Simulation summary

crystal	symmetry	functional	shear modulus G [GPa]	modulus of elasticity in tension [GPa]	Poisson's ratio σ	mass density [g/cm³]	incompressibility K [GPa]	A^U
C8H4KNO2	P21/c	r²SCAN+rVV10	7.1	18.6	0.30	1.72	15.0	1.9
dysprosium platinum germanide DyPt2Ge2	P4/nmm	r2SCAN	18.5	53.2	0.44	12.6	143	5.4